Calculated properties

Calculations on gaseous [ZnCl2]2 (name: zinc dichloride dimer) with ωB97X-D3(BJ) yield a ZPE of 0.156 eV, a harmonic frequency of the softest vibrational mode of 26 cm-1 and a largest harmonic wavenumber of 450 cm-1. With PBEsol ΔSCF on r²SCAN+rVV10 geometries, we obtain for a Ru atom (bonded to 8 C) of intact adsorbed RuCpEt(CO)2 on O-covered Mo(110) (0.50 ML, threefold sites, 2×1) (coverage 0.89 per nm²) (remark: its lab check passed, but had no case like this; its calibration, in a metal, may not carry over; less sure for a transition metal in a compound) a Ru 3d5/2 core-level binding energy relative to EF (calibrated against one experimental peak) of 280.50 eV. Calculations on the elementary step Al(N(CH3)2)Cl* → N(CH3)2* + AlCl* on Al3Ti(110) (Al termination) with optB88-vdW//rev-vdW-DF2 (remark: this method puts whole depositions too far uphill) yield a ΔEr (each adsorbed species calculated separately) of 0.46 eV. With r²SCAN+rVV10 with HSE06 band edges, we obtain for a zinc-on-molybdenum substitution (Zn_{Mo}) in 2H-MoSe2 (remark: such peaks were too low in GaN) a peak emission energy Eem for hole capture at charge -2 (if radiative) of 0.99 eV. With ωB97M-V//r²SCAN+rVV10, we obtain for the reaction Hf* + CO(g) → Hf(CO)* at a top Hf atom (originally bonded to already come out onto the surface, 6.3 Å from its site, and has 6 F) on fluorinated (-111) facet of m-HfO2 carrying 18.3 F per square nanometre (in a rebuilt form of the surface, 1.31 nm² cell) (remark: not checked against measurements; a state may be metastable; the surface has many rebuilt forms, and lower ones may exist; the surface is metastable, as it has a lower form) an energy of reaction for ligand uptake of -0.24 eV. With PBEsol on HSE06 geometries, we obtain for the phosphorus-carbon pair (P_{Si}–C_{N}) in β-Si3N4 (charge -1, spin 1/2, on the N site with 3 Si at a mean 1.74 Å, about Cs symmetry, nucleus: P with 1 C at 1.71 Å and 3 N at 1.73 to 1.82 Å, part of the defect and with the most spin) (remark: this charge is never the stable one) a spin density integrated over the atom's Voronoi cell of 0.357 electrons. Calculations on the gas-phase dissociative electron attachment e⁻ + AlH3(PMe3) → AlH2(PMe3)⁻ + H with CCSD(T)//ωB97X-D3(BJ) (remark: not checked against measurements) yield a thermochemical reaction threshold ΔE(0 K) of 3.02 eV. Calculations on W (space group Im-3m) (in compression along [111], other stresses relaxed) with RPBE yield a true stress in compression at 0.8% strain of 3.01 GPa, a true stress in compression at 2% strain of 7.95 GPa, a true stress in compression at 4% strain of 17.7 GPa, a true stress in compression at 6% strain of 29.6 GPa, a true stress in compression at 8% strain of 43.9 GPa and a true stress in compression at 10% strain of 60.8 GPa. Calculations on a Ga atom (bonded to 4 O; 3.84 Å from the defect) at an O vacancy holding two H (charge +2; as one H on metal and a hydroxyl; the missing O was bonded to 3 In and 1 Zn; nearest metals In at 1.8 Å, Zn at 2.0 Å, In at 2.4 Å, In at 2.6 Å and Ga at 3.5 Å) in amorphous InGaZnO4 (a-InGaZnO4) with LAK on r²SCAN geometries (remark: such values missed their lab check; a learned potential made the glass; includes a lasting rearrangement of the glass; the sign means little, as η is near 1) yield a ⁷¹Ga quadrupolar coupling constant C_Q of 22.4 MHz. Calculations on the band of the As-H stretch of AsH2 bonded to Ge (2 modes per cell) at the reacting site after the step AsH3(g) → AsH2* + H* (at two bonded surface atoms (bare Ge and bare Ge)) on otherwise H-terminated Ge(110) (1.4 nm² cell) with r²SCAN+rVV10 (remark: the product may have lower forms) yield a harmonic wave number of the lowest-energy mode in the band of 2158 cm-1 and a highest harmonic normal-mode frequency within the band of 2193 cm-1. Calculations on the hydrogen-fluorine pair (H_{i}–F_{O}) in monoclinic ZrO2 (charge +1, spin 1/2, on the O site with 3 Zr at a mean 2.09 Å, about C1 symmetry, nucleus: O with 4 Zr at 2.11 to 2.31 Å, 2.11 Å from the atom with the most spin) with r²SCAN on HSE06 geometries (remark: this charge is never the stable one; in a test radical the isotropic part was over 25% off the all-electron value) yield an isotropic hyperfine parameter a for ¹⁷O of -5.08 MHz and a ¹⁷O anisotropic HFCC A_aniso (A∥ = A_iso + 2A_aniso) of -7.19 MHz. Calculations on the reaction Te (adatom) + Si (top layer) → Te (top layer) + Si (adatom) (an adatom's exchange into the top layer) on biaxially strained (+1.5%) clean Si(001)-(2×1) (2.44 nm² cell) with RPBE//r²SCAN+rVV10 (remark: not checked against measurements; a bare dimer is flat rather than buckled in some state; a lower path may exist; a structure isn't fully relaxed; on this stretched face a flat dimer may be lower) yield an E_act of 2.28 eV and a barrier for the reverse reaction of 1.40 eV. Calculations on Cl interstitial in amorphous In-Ga-O (In:Ga = 1:1) (at a site where it rests at charge -1 as a chloride ion, with Cl bonded to In at 2.47 Å, In at 2.80 Å, Fermi level at the conduction band minimum, against ½Cl2) with DD-PBE0 (remark: a learned potential made the glass; not checked against measurements; one site in one model; includes a lasting rearrangement of the glass) yield a formation energy in charge state -1 of -0.52 eV. Calculations on the reaction Si-H + NH3 → Si-NH2 + H2 of one molecule with one Si-H bond in hydrogenated amorphous silicon carbide (SiC:H) with 42% H (modelled as Si40C44H60) (at one 1.5 Å bond picked for a low product, with the attacked Si bonded to 1 H and 3 C, and the leaving H to 1 Si, with the molecule beside it, before it reacts) with r²SCAN+rVV10 (remark: the glass is a bond-switching model; other bonds change too) yield a leaving-group distance d(Si–H_lg) at the attacked Si of 1.50 Å, a d(Si–N) between the attacked atom and the N from the molecule of 3.29 Å, an interatomic distance between the reacting molecule's N and the migrating H of 1.02 Å and a d(H_leaving–H_transferred) of 2.75 Å. Calculations on an yttrium-site vacancy (V_{Y}) in C-type Y2O3 (charge +1, spin 1, on the Y site with 6 O at a mean 2.28 Å, about C1 symmetry, nucleus: Y with 6 O at 2.23 to 2.32 Å, 2.28 Å from the atom with the most spin) with PBEsol on HSE06 geometries (remark: the state is in doubt; the isotropic part lacks core polarization) yield an isotropic HFCC of ⁸⁹Y of 2.31 MHz and an Y-89 axial HFCC b (A∥ = a_iso + 2b) of -0.38 MHz. Calculations on the band of the rock of SiH3 bonded to Si (2 modes per cell) at the reacting site after the step Si2H6(g) → Si2H5* + H* (at the two atoms of one dimer (bare Si and bare Si)) on Si(001)-2×1 with adsorbed H on all spectator sites (2.4 nm² cell) with r²SCAN+rVV10 (remark: the product may have lower forms) yield a harmonic wave number of the lowest-energy mode in the band of 507 cm-1 and a highest harmonic normal-mode frequency within the band of 515 cm-1. Calculations on a Zn atom (bonded to 4 O; to 5 O without the defect; 3.29 Å from the defect) at an O vacancy (charge +2; the missing O was bonded to 1 Ga and 3 Zn; nearest metals Ga at 2.1 Å, Zn at 2.4 Å, Zn at 2.4 Å, Zn at 2.6 Å and Zn at 2.9 Å) in amorphous oxide with a metal composition of In:Ga:Zn = 1:3:6 with r²SCAN (remark: such values missed their lab check; a learned potential made the glass; includes a lasting rearrangement of the glass) yield a zinc-67 quadrupolar coupling C_Q of 5.5 MHz and a η (EFG) of 0.68. With RPBE on r²SCAN geometries, we obtain for Ir-site Cr at the energy barrier top for 1/6[11-2] shear on (111) in Ir (space group Fm-3m) (remark: not checked against measurements) a ΔE_seg (site adjacent to the fault plane, nearest position, negative = segregation favored) of 0.079 eV and a segregation energy at the lowest-energy site near the fault (negative = bound) of -0.102 eV. With r²SCAN with HSE06 band edges, we obtain for Ge on Ti's site in anatase TiO2 (space group I41/amd) (with the pure elements as reservoirs) (remark: not checked against measurements) a defect formation energy with EF halfway between the VBM and CBM of 4.88 eV and a preferred defect charge q with the electron chemical potential at mid-gap of 0.00 e. With ωB97M-V//ωB97X-D3(BJ), we obtain for loss of neutral PF3 from Mo(CO)2(PF3)⁻ to form Mo(CO)2⁻ in the gas phase (remark: not checked against measurements) a ΔE_diss(0 K) of 2.50 eV. Calculations on Ag (single atom) / free-standing pristine 1L 1T-ZrS2 with r²SCAN+rVV10 (remark: not checked against measurements; may not be converged) yield a trans-sheet penetration energy barrier measured from the as-landed position of 2.95 eV. Calculations on an O atom (bonded to 2 In and 2 Zn; 2.68 Å from the defect) at an O vacancy holding one H (charge +1; as H on metal; the missing O was bonded to 1 In and 3 Zn; nearest metals Zn at 1.8 Å, In at 2.1 Å, Zn at 2.3 Å, Zn at 2.5 Å and Zn at 3.6 Å) in amorphous In-Ga-Zn oxide (In:Ga:Zn = 1:1:2) with r²SCAN (remark: such values missed their lab check; a learned potential made the glass) yield a C_Q(¹⁷O) of 2.30 MHz and a η (EFG) of 0.65. Calculations on an isolated Mo adatom on a pseudomorphic Au monolayer on Ru(0001) with transition-state theory on RPBE with r²SCAN+rVV10's prefactor (remark: not checked against measurements; the added element's arrangement is assumed; the prefactor is assumed, and may be tenfold off) yield an atomic exchange rate per path, adatom with surface atom, at 25 °C of 510000 s⁻¹, an atomic exchange rate per path, adatom with surface atom, at 100 °C of 9.8e+06 s⁻¹, an atomic exchange rate per path, adatom with surface atom, at 250 °C of 2.8e+08 s⁻¹ and an atomic exchange rate per path, adatom with surface atom, at 400 °C of 1.8e+09 s⁻¹. Calculations on a copper-on-gallium substitution (Cu_{Ga}) in beta-Ga2O3 (space group C2/m) (octahedral Ga site, neutral, 2 unpaired electrons, 1e20 defects/cm³, averaged over directions) with PBEsol (partly with r²SCAN force constants) + T-matrix and Boltzmann transport (remark: the same calculation in r2SCAN missed its lab check; leaves out scattering by the defect's spin or reorientation) yield a κL (300 K, defect mass perturbation only) of 17.0 W/mK and a phonon thermal conductivity at room temperature with defect-induced force-constant changes but no mass difference of 16.5 W/mK.